Formula  Space group  Functional  net magnetic moment μ [Bohr magnetons per atom]
Re2TcC  P-3m1  DFT (PBE)  0.00
LaAcCl6  Pmma  r²SCAN+rVV10  0.00